Calculations on the Fe2CoPd (110) surface (P4/mmm) (3.8 Å film) with PBEsol yield a workfunction of 4.74 eV.
Calculations on Al3GaSb3Bi (Pmm2) with PBEsol yield an electron effective mass of 0.11 m_e.
Calculations on Sr2HfZrO6 (C2/m) with PBE yield a formation energy per atom of -3.31 eV atom⁻¹.
With PBE, we obtain for Y4TaSbNb2O16 (C2) (remark: doubtful: it includes the strain energy of another functional's geometry) a ΔE_mix vs. C2 Y2TaNbO8 and C2 Y2SbNbO8 of 0.199 meV/atom.
With PBEsol, we obtain for Mg3Ag4In (R-3m) a D(E) averaged from about 0.4 eV below to about 0.4 eV above E_F of 0.259 states/eV per atom.
Calculations on the body-centered cubic Au (111) surface (17.8 Å film) with PBE+D3 yield a D(E) averaged from about 0.2 eV below to about 0.2 eV above E_F of 0.298 states/eV per atom.
Calculations on the ordered Sc0.5Ga0.5N (11-20) surface (P3m1) (8.4 Å film) with HSE06 yield a calculated electronic band gap of 2.84 eV.
With PBE, we obtain for a film, in (001) orientation, of In (about 13 Å thick, with Ti for the outermost In) a total magnetic moment per atom of 0.38 Bohr magnetons per atom.